Simulation summary

Within LDA, the trigonal Ti<sub>2</sub>TaW<sub>3</sub>(11-20) surface (space group P3m1) (t<sub>film</sub> = 4.5 Å) (remark: doubtful: it includes the strain energy of another functional's geometry) is found to have a surface energy γ of 3.02 J m⁻².
Within B3LYP, neutral antisite nitrogen on the phosphorus sublattice (N<sub>P</sub>) in trigonal Al<sub>2</sub>NP (space group P3m1) (36-atom supercell) is found to have a calculated largest energy gap near the Fermi level of 1.026 eV and a calculated energy of the lowest unoccupied state relative to the highest occupied state of 1.026 eV.
In substituting for Ge in GeSi2N4 (space group Cc) (1 in 4) was studied in PBE, where its unit-cell parameter a equals 6.619 Å, its lattice parameter b equals 9.526 Å, its c equals 5.769 Å, its average distance from the impurity site to the 4 nearest atoms equals 2.074 Å and its volume change per atom equals 3.445 %.
orthorhombic ordered Sn<sub>0.5</sub>Si<sub>0.5</sub>O<sub>2</sub> (space group Cmmm) was studied in PBE, where its unit-cell parameter a equals 6.327 Å, its lattice parameter b equals 6.504 Å, its c equals 2.977 Å, its D<sub>calc</sub> equals 5.714 g cm⁻³, its mean nearest-neighbor separation equals 1.854 Å and its shortest interatomic distance equals 1.776 Å.
Within PET-OMat-S (machine-learned potential), Ta2WPtSiGe3 (space group Pm) (remark: doubtful: the cell and its end members may not have kept one structure) is found to have a Ta<sub>2</sub>WPtSi<sub>4</sub>–Ta<sub>2</sub>WPtGe<sub>4</sub> mixing energy (Pm endmembers as reference) of 0.975 meV atom⁻¹.
An isolated sheet of triclinic PbC<sub>2</sub>O<sub>4</sub> (space group P-1) (1L) was studied in PBE, where its ionization potential equals 5.84 eV.
A neutral single vacancy (V<sub>Si</sub>) (site 2 of 2) in Si-XII (biaxially strained by -1% in the (0001) plane, supercell of 32 atoms, pure-element chemical potentials) was studied in optB88-vdW (remark: doubtful: it includes the strain energy of another functional's geometry), where its E<sub>f</sub> equals 1.97 eV.
A neutral Mn vacancy in L12 MnZn3 (space group Pm-3m) (32-atom cell) was studied in vdW-DF-C09 (remark: not the ground state), where its DOS near E<sub>F</sub> (about ±0.4 eV) equals 0.573 states/eV per atom, its spin polarization around the Fermi energy equals -25.00 %, its net μ<sub>spin</sub> per cell equals 17.64 μ_B and its max. atomic spin moment m<sub>s</sub> equals 3.045 μ_B.
The (11-20) surface of Al4P2AsSb (space group R3m) (8.1 Å film) was studied in revPBE, where its EA equals 3.97 eV.
A neutral oxygen-site vacancy (V<sub>O</sub>) (site 2 of 2) in monoclinic Ag<sub>3</sub>In<sub>2</sub>BiO<sub>6</sub> (space group C2/m) (36-atom supercell, referenced to the pure elements) was studied in LDA (remark: doubtful: it includes the strain energy of another functional's geometry), where its E<sub>f</sub> equals 3.98 eV.
Within PBEsol, the tetragonal CoAgAl<sub>2</sub>(110) surface (space group P4/mmm) (t<sub>film</sub> = 6.1 Å) is found to have a workfunction of 4.78 eV.
the tetragonal Ca<sub>3</sub>BN<sub>3</sub>(110) surface (space group P4/mmm) (t<sub>film</sub> = 5.1 Å) was studied in optB88-vdW, where its calculated lowest direct band-gap energy E<sub>dir</sub> equals 1.096 eV.
Pb substituting for Nb in Zr2NbMoN4 (space group Pmm2) (1 in 4) was studied in PBE (remark: doubtful: it includes the strain energy of another functional's geometry), where its energy of substitution equals 4.13 eV.
Within PET-OMat-S (machine-learned potential), gallium incorporated on the cadmium sublattice (Ga<sub>Cd</sub>) in tetragonal CdS (space group I4/mmm) (+3% biaxial strain in the (001) plane, 1/16 doping) is found to have an energy of substitution of 0.29 eV.
Within r2SCAN, diamond-cubic Ge (space group Fd-3m) is found to have a calculated band-gap energy of 0.35 eV.
the tetragonal YTiSi(100) surface (space group P4/nmm) (t<sub>film</sub> = 6.1 Å) was studied in BLYP, where its calculated band-gap energy equals 0.00 eV.
Neutral antisite phosphorus on the arsenic sublattice (P<sub>As</sub>) (site 3 of 3) in orthorhombic Ga<sub>8</sub>PAs<sub>6</sub>Sb (space group Pmm2) (32-atom supercell) was studied in HSE06@PBE, where its calculated largest energy gap near the Fermi level equals 1.119 eV and its calculated energy of the lowest unoccupied state relative to the highest occupied state equals 1.119 eV.
A neutral carbon self-interstitial (C<sub>i</sub>) in rhombohedral TiCrC<sub>2</sub> (space group R-3m) (28-atom supercell, referenced to the pure elements) was studied in MACE-MPA-0 (machine-learned potential), where its E<sub>f</sub> equals 2.76 eV.
Within LDA, the hexagonal HgS(10-10) surface (space group P6<sub>3</sub>mc) (t<sub>film</sub> = 3.6 Å) is found to have an ionization potential of 5.03 eV. As measured, HgS (phase not stated) has an ionisation energy of 5.9 eV (photoelectric threshold).
orthorhombic HfTa<sub>3</sub>Se<sub>7</sub>O (space group Pmm2) was studied in PBEsol, where its D<sub>calc</sub> equals 7.934 g cm⁻³, its mean nearest-neighbor separation equals 2.400 Å, its unit-cell parameter a equals 3.423 Å, its lattice parameter b equals 8.838 Å, its c equals 8.925 Å and its average distance from O to its 3 nearest neighbors equals 2.083 Å.
the monoclinic PdNiSi<sub>2</sub>(001) surface (space group P2<sub>1</sub>) (t<sub>film</sub> = 9.3 Å) was studied in MACE-MPA-0 (machine-learned potential), where its surface energy γ equals 0.92 J m⁻².
Within PBE, carbon incorporated on the phosphorus sublattice (C<sub>P</sub>) in tetragonal GaAl<sub>3</sub>P<sub>2</sub>Sb<sub>2</sub> (space group P-4m2) (1 in every 8 substituted) is found to have a unit-cell parameter a of 4.076 Å, a c of 11.66 Å, an average distance from the impurity site to the 4 nearest atoms of 2.040 Å and a volume change per atom of -3.511 %.
Within MACE-MPA-0 (machine-learned potential), rhombohedral NaLiTaNbO<sub>6</sub> (space group R3) is found to have a C<sub>44</sub> of 47.56 GPa, a highest Γ-point phonon frequency of the simulation cell of 896.0 cm⁻¹, a NaLiNb<sub>2</sub>O<sub>6</sub>–NaLiTa<sub>2</sub>O<sub>6</sub> mixing energy (R3 endmembers as reference) of -0.749 meV atom⁻¹, a ν<sub>H</sub> of 0.259, a longitudinal wave velocity of the polycrystalline aggregate of 5.560 km s⁻¹ and a speed of sound (shear waves, polycrystal) of 3.172 km s⁻¹.
Within PBEsol, the cubic Ag<sub>2</sub>O(111) surface (t<sub>film</sub> = 5.4 Å) is found to have an ionization potential of 5.41 eV.
The (001) surface of BaSnGe2 (space group Cmcm) (10.4 Å film) was studied in PBE, where its workfunction equals 3.58 eV.
Within PW91, the rhombohedral CrTaC<sub>2</sub>(10-10) surface (space group R-3m) (t<sub>film</sub> = 3.6 Å) is found to have a workfunction of 4.03 eV.
Within r2SCAN, the (100) surface of Fe4Co (space group C2/m) (10.4 Å film) (remark: doubtful: it includes the strain energy of another functional's geometry) is found to have a surface energy γ of 3.44 J m⁻².
Within PBEsol, the monoclinic ordered W<sub>0.5</sub>Mo<sub>0.5</sub>Si<sub>2</sub>(100) surface (space group C2/m) (t<sub>film</sub> = 12.1 Å) is found to have a workfunction of 4.61 eV.
Within HSE06@PBE, the wurtzite GaAs(11-20) surface (t<sub>film</sub> = 10.0 Å) is found to have an ionization potential of 5.45 eV. In experiments on GaAs (F-43m), the ionisation energy is 5.56 eV.
Within PET-MAD-S 1.6 (machine-learned potential), the 2H-ScCuO<sub>2</sub>(11-20) surface (space group P6<sub>3</sub>/mmc) (t<sub>film</sub> = 8.1 Å) is found to have a surface energy γ of 1.29 J m⁻².
the L12 Fe<sub>3</sub>Ge(111) surface (t<sub>film</sub> = 8.3 Å) was studied in PBEsol, where its mean nearest-neighbor separation equals 2.497 Å, its slab thickness between the outermost nuclei equals 6.651 Å and its shortest interatomic distance equals 2.482 Å.
hexagonal LaCo<sub>4</sub>Zn (space group P-6m2) was studied in PBEsol, where its magnetization M equals 0.77 μ_B/atom.